DFT results

Task: estimate the HSE06 on r2SCAN geometries result for an O atom (bonded to 2 In and 1 Zn; 2.54 Å from the defect) at an O vacancy holding one H (charge +1; as H on metal; the missing O was bonded to 4 In; nearest metals In at 2.0 Å, In at 2.4 Å, In at 2.4 Å, In at 2.9 Å and In at 3.4 Å) in amorphous In-Zn mixed oxide with a molar In-to-Zn ratio of 5:1 (remark: such values missed their lab check; a learned potential made the glass).
Answer: ¹⁷O quadrupolar coupling constant C_Q 6.42 MHz

Q: What does LAK on r2SCAN geometries give for an O atom (bonded to 3 Ga at 1.87 to 1.91 Å) in amorphous In-Ga mixed oxide with a molar In-to-Ga ratio of 1:5 (quenched structure 3, no defects) (remark: such values missed their lab check; a learned potential made the glass)?
A: The ¹⁷O quadrupolar coupling constant C_Q is 5.69 MHz.

Q: What does LAK on r2SCAN geometries give for an O atom (bonded to 3 Ga and 1 Zn at 1.86 to 2.23 Å) in amorphous Ga-Zn mixed oxide with a molar Ga-to-Zn ratio of 5:1 (quenched structure 3, no defects) (remark: such values missed their lab check; a learned potential made the glass)?
A: The ¹⁷O quadrupolar coupling constant C_Q is 3.20 MHz.

Q: What does DFT (r2SCAN) give for an O atom (bonded to 3 Ga; 3.15 Å from the defect) at an O vacancy holding two H (charge +2; as one H on metal and a hydroxyl; the missing O was bonded to 3 Ga; nearest metals Ga at 2.0 Å, Ga at 2.1 Å, Ga at 2.3 Å, Ga at 2.8 Å and Ga at 3.1 Å) in amorphous In-Ga mixed oxide with a molar In-to-Ga ratio of 1:2 (remark: such values missed their lab check; a learned potential made the glass)?
A: The ¹⁷O quadrupolar coupling constant C_Q is 5.44 MHz and the asymmetry parameter η of the electric field gradient tensor is 0.82.

Task: estimate the HSE06 on r2SCAN geometries result for an O atom (bonded to 2 Ga and 1 Zn; 2.43 Å from the defect) at interstitial H (charge -1; as a hydroxyl; nearest metals Ga at 2.4 Å, Zn at 2.4 Å, Zn at 2.8 Å, Zn at 3.0 Å and Zn at 3.1 Å) in amorphous Ga-Zn mixed oxide with a molar Ga-to-Zn ratio of 1:5 (remark: such values missed their lab check; a learned potential made the glass; metals trap two of the electrons, and in HSE06 such forms are almost never as stable as charge +1; includes a lasting rearrangement of the glass).
Answer: ¹⁷O quadrupolar coupling constant C_Q 5.28 MHz

Task: estimate the HSE06 on r2SCAN geometries result for an O atom (bonded to 2 Ga and 1 Zn; 2.66 Å from the defect) at interstitial H (charge -1; as a hydroxyl; nearest metals Ga at 2.4 Å, Ga at 2.6 Å, Ga at 2.8 Å, Ga at 2.9 Å and Ga at 3.1 Å) in amorphous Ga-Zn mixed oxide with a molar Ga-to-Zn ratio of 2:1 (remark: such values missed their lab check; a learned potential made the glass; metals trap two of the electrons).
Answer: ¹⁷O quadrupolar coupling constant C_Q 5.68 MHz

Q: What does HSE06 on r2SCAN geometries give for an O atom (bonded to 2 In and 2 Ga; to 2 Ga and 1 Zn without the defect; 2.22 Å from the defect) at an O vacancy with one H 3.3 Å away (charge -1; as H on metal; the missing O was bonded to 2 Ga and 1 Zn; the metals nearest to the vacant site are Ga at 1.6 Å, In at 2.0 Å, Ga at 2.2 Å, Zn at 3.3 Å and In at 3.7 Å) in amorphous In-Ga-Zn oxide (In:Ga:Zn = 10:1:1) (remark: such values missed their lab check; a learned potential made the glass; it may ionize in a larger cell; metals trap two of the electrons, and in HSE06 such forms are almost never as stable as charge +1; includes a lasting rearrangement of the glass)?
A: The ¹⁷O quadrupolar coupling constant C_Q is 4.13 MHz.

Q: What does LAK on r2SCAN geometries give for an O atom (bonded to 1 In and 2 Ga; 2.98 Å from the defect) at an O vacancy with one H 3.9 Å away (charge -1; as H on metal; the missing O was bonded to 1 Ga and 3 Zn; the metals nearest to the vacant site are Ga at 1.6 Å, Zn at 1.6 Å, Ga at 2.0 Å, Ga at 3.2 Å and Ga at 3.3 Å) in amorphous multicomponent oxide with In, Ga and Zn cations in a mole ratio of 1:3:2 (remark: such values missed their lab check; a learned potential made the glass; it may ionize in a larger cell; metals trap two of the electrons, and in HSE06 such forms are almost never as stable as charge +1)?
A: The ¹⁷O quadrupolar coupling constant C_Q is 4.75 MHz.

Q: What does LAK on r2SCAN geometries give for an O atom (bonded to 3 In and 1 Zn; 3.86 Å from the defect) at interstitial H (charge -1; as H on metal; nearest metals In at 1.8 Å, In at 1.8 Å, In at 3.2 Å, In at 3.5 Å and In at 3.6 Å) in amorphous In-Zn mixed oxide with a molar In-to-Zn ratio of 2:1 (remark: such values missed their lab check; a learned potential made the glass; usually not the lowest form at this charge; includes a lasting rearrangement of the glass)?
A: The ¹⁷O quadrupolar coupling constant C_Q is 1.85 MHz.

Q: What does LAK on r2SCAN geometries give for an O atom (bonded to 2 In, 1 Ga and 1 Zn; to 3 In and 1 Ga without the defect; 2.76 Å from the defect) at an O vacancy holding one H (charge +1; as H on metal; the missing O was bonded to 2 In and 1 Ga; nearest metals Ga at 1.8 Å, In at 2.5 Å, In at 2.5 Å, Zn at 3.2 Å and In at 3.6 Å) in amorphous multicomponent oxide with In, Ga and Zn cations in a mole ratio of 5:1:6 (remark: such values missed their lab check; a learned potential made the glass)?
A: The ¹⁷O quadrupolar coupling constant C_Q is -3.95 MHz.

Q: What does LAK on r2SCAN geometries give for an O atom (bonded to 3 In and 1 Zn; 3.50 Å from the defect) at an O vacancy with one H 4.1 Å away (charge -1; as H on metal; the missing O was bonded to 2 In and 2 Zn; the metals nearest to the vacant site are Zn at 1.6 Å, In at 1.8 Å, In at 2.5 Å, In at 3.1 Å and Zn at 3.3 Å) in amorphous In-Zn mixed oxide with a molar In-to-Zn ratio of 1:1 (remark: such values missed their lab check; a learned potential made the glass; metals trap two of the electrons, and in HSE06 such forms are almost never as stable as charge +1)?
A: The ¹⁷O quadrupolar coupling constant C_Q is -1.66 MHz.

Q: What does DFT (r2SCAN) give for an O atom (bonded to 2 In and 2 Zn; 2.70 Å from the defect) at interstitial H (charge -1; as H on metal; nearest metals Zn at 1.6 Å, Zn at 1.8 Å, Ga at 2.5 Å, Zn at 3.1 Å and In at 3.2 Å) in amorphous multicomponent oxide with In, Ga and Zn cations in a mole ratio of 1:3:6 (remark: such values missed their lab check; a learned potential made the glass; usually not the lowest form at this charge)?
A: The ¹⁷O quadrupolar coupling constant C_Q is 3.72 MHz and the asymmetry parameter η of the electric field gradient tensor is 0.44.